{"formula": "trigonal Te", "case": "under biaxial strain of -0.75% in the (10-10) plane", "xc": "GGA-PBE", "lowest optical phonon at the zone centre (negative if imaginary) [cm⁻¹]": 81.43}
{"formula": "NbAs", "sg": "I41md", "case": "on the lattice of NbP", "xc": "GGA-PBE", "lowest optical phonon at the zone centre (negative if imaginary) [cm⁻¹]": 159.8}
{"formula": "SrCaHf2O6", "sg": "P4/mmm", "case": "lattice fixed to that of SrPbHf2O6", "xc": "SevenNet-0+D3(BJ) (machine-learned potential)", "lowest optical phonon at the zone centre (negative if imaginary) [cm⁻¹]": -129.2}
{"formula": "YNbO4", "sg": "Imm2", "xc": "SevenNet-l3i5 (machine-learned potential)", "lowest optical phonon at the zone centre (negative if imaginary) [cm⁻¹]": 60.62}
{"formula": "ScCuOSe", "sg": "Pmm2", "xc": "MACE-MPA-0 (machine-learned potential)", "lowest optical phonon at the zone centre (negative if imaginary) [cm⁻¹]": 98.62}
{"formula": "hexagonal close-packed Ti", "xc": "GGA-PBEsol", "lowest optical phonon at the zone centre (negative if imaginary) [cm⁻¹]": 128.5}
{"formula": "In2GaP3", "sg": "Imm2", "xc": "MACE-MPA-0 (machine-learned potential)", "lowest optical phonon at the zone centre (negative if imaginary) [cm⁻¹]": 73.99}
{"formula": "RbAgCl2", "sg": "P4/mmm", "xc": "GGA-PBEsol", "lowest optical phonon at the zone centre (negative if imaginary) [cm⁻¹]": -102.6}
{"formula": "SiC", "sg": "P-6m2", "case": "+3.6% biaxial strain in the (0001) plane", "xc": "r2SCAN+rVV10", "lowest optical phonon at the zone centre (negative if imaginary) [cm⁻¹]": 62.57}
{"formula": "KSrH3", "sg": "Pm-3m", "xc": "GGA-PBEsol", "lowest optical phonon at the zone centre (negative if imaginary) [cm⁻¹]": -564.1}
{"formula": "SnGeSiO6", "sg": "P2", "xc": "GGA-PBEsol", "lowest optical phonon at the zone centre (negative if imaginary) [cm⁻¹]": -117.3}
{"formula": "SnSi3", "sg": "P-4m2", "case": "under biaxial strain of +1.5% in the (001) plane", "xc": "PET-OMat-S (machine-learned potential)", "lowest optical phonon at the zone centre (negative if imaginary) [cm⁻¹]": 103.6}
{"formula": "Zn3S2Se", "sg": "P3m1", "xc": "SevenNet-0 (machine-learned potential)", "lowest optical phonon at the zone centre (negative if imaginary) [cm⁻¹]": 59.92}
{"formula": "BaCaRu2O6", "sg": "I-42m", "xc": "MACE-MPA-0 (machine-learned potential)", "lowest optical phonon at the zone centre (negative if imaginary) [cm⁻¹]": -103.0}
{"formula": "Li2PdAg", "sg": "Fm-3m", "xc": "PET-MAD-S 1.6 (machine-learned potential)", "lowest optical phonon at the zone centre (negative if imaginary) [cm⁻¹]": 115.5}
{"formula": "HfZrO4", "sg": "P-4m2", "case": "+3.6% shear strain between [001] and [110]", "xc": "GGA-PBEsol", "lowest optical phonon at the zone centre (negative if imaginary) [cm⁻¹]": 102.2, "mean electronic relative permittivity": 5.353}
{"formula": "Cu2ScAlO4", "sg": "P-3m1", "case": "lattice fixed to that of Cu2GaAlO4", "xc": "GGA-PBEsol", "lowest optical phonon at the zone centre (negative if imaginary) [cm⁻¹]": 44.82, "mean electronic relative permittivity": 6.276, "long-wavelength refractive index (mean over directions)": 2.505}
{"formula": "ZrTaCl6", "sg": "Fm-3m", "xc": "GGA-PBE", "lowest optical phonon at the zone centre (negative if imaginary) [cm⁻¹]": -34.44}
{"formula": "B2 TiRu", "case": "under biaxial strain of -2.4% in the (001) plane", "xc": "PET-OMAD-S (machine-learned potential)", "lowest optical phonon at the zone centre (negative if imaginary) [cm⁻¹]": 232.5}
{"formula": "GaN", "sg": "P63/mmc", "xc": "rev-vdW-DF2", "lowest optical phonon at the zone centre (negative if imaginary) [cm⁻¹]": 12.55}
{"formula": "CuAlSSe", "sg": "R3m", "case": "-2.25% (11-20) biaxial strain, out-of-plane dimension fixed", "xc": "PET-MAD-S 1.6 (machine-learned potential)", "lowest optical phonon at the zone centre (negative if imaginary) [cm⁻¹]": 58.00}
{"formula": "GaInAs2", "sg": "P3m1", "xc": "LDA", "lowest optical phonon at the zone centre (negative if imaginary) [cm⁻¹]": 35.25}
{"formula": "S", "sg": "P3121", "xc": "GGA-PBEsol", "lowest optical phonon at the zone centre (negative if imaginary) [cm⁻¹]": 112.1}
{"formula": "GaAs", "case": "under biaxial strain of +1.5% in the (001) plane", "xc": "SevenNet-0 (machine-learned potential)", "lowest optical phonon at the zone centre (negative if imaginary) [cm⁻¹]": 212.7}
{"formula": "rock-salt TiN", "sg": "Fm-3m", "case": "+1.5% biaxial strain in the (001) plane", "xc": "MEAM (force field)", "lowest optical phonon at the zone centre (negative if imaginary) [cm⁻¹]": 415.8}
{"formula": "TiNb", "sg": "Cmmm", "xc": "GGA-PBE", "lowest optical phonon at the zone centre (negative if imaginary) [cm⁻¹]": 62.99}
{"formula": "LiZnPS4", "sg": "I-4", "xc": "GGA-PBEsol", "lowest optical phonon at the zone centre (negative if imaginary) [cm⁻¹]": 78.04}
{"formula": "CdHgSSe", "sg": "P3m1", "case": "under biaxial strain of -1% in the (0001) plane", "xc": "LDA", "lowest optical phonon at the zone centre (negative if imaginary) [cm⁻¹]": 26.58}
{"formula": "1T-PtSe2", "sg": "P-3m1", "case": "at 2 GPa", "xc": "PBE+D3(BJ)", "lowest optical phonon at the zone centre (negative if imaginary) [cm⁻¹]": 161.0}
{"formula": "CoNi2CuAl4", "sg": "Pmmm", "xc": "PET-OMat-S (machine-learned potential)", "lowest optical phonon at the zone centre (negative if imaginary) [cm⁻¹]": 109.5}
{"formula": "TaIrO4", "sg": "P21/c", "xc": "GGA-PBEsol", "lowest optical phonon at the zone centre (negative if imaginary) [cm⁻¹]": -87.39}
{"formula": "In2AsSb", "sg": "P3m1", "case": "at 4.5 gigapascals", "xc": "r²SCAN", "lowest optical phonon at the zone centre (negative if imaginary) [cm⁻¹]": 26.39}